r²SCAN gives one impact of a neutral 25 eV Ar atom on (100)-oriented Si slab with a 2×1 reconstruction and every dimer atom singly terminated by Cl (incident along the normal, aimed at a point 0.1 Å from the highest Si atom, on a line that passes 0.75 Å from Cl 1.9 Å above the top and 0.10 Å from Si at the top, slab at 0 K) (remark: not checked against measurements; a longer run might end differently; one trajectory, not a mean; too near zero to tell its sign) a lasting energy change (of the relaxed slab and whatever left it, at rest, over the untouched slab and the free projectile) of -0.01 eV. r2SCAN+rVV10 on r2SCAN geometries predicts that one impact of a neutral 25 eV Ar atom on chlorinated monoclinic HfO2(-111), with 2.3 terminal Cl and 6.9 bridging Cl per nm² (incident along the normal, aimed at a point 0.1 Å from the highest atom, which is Cl, on a line that passes 0.07 Å from Cl 2.1 Å above the top and 0.70 Å from Hf 0.2 Å below the top, slab at 0 K) (remark: not checked against measurements; one trajectory, not a mean) has a lasting energy change (of the relaxed slab and whatever left it, at rest, over the untouched slab and the free projectile) of 1.85 eV. r2SCAN+rVV10 on r2SCAN geometries predicts that one impact of a neutral 15 eV He atom on clean (100) surface of tungsten (incident along the normal, on a line that passes 1.16 Å from W at the top and 1.63 Å from W at the top, slab at 0 K) (remark: not checked against measurements; one trajectory, not a mean; too near zero to tell its sign) has a lasting energy change (of the relaxed slab and whatever left it, at rest, over the untouched slab and the free projectile) of 0.00 eV.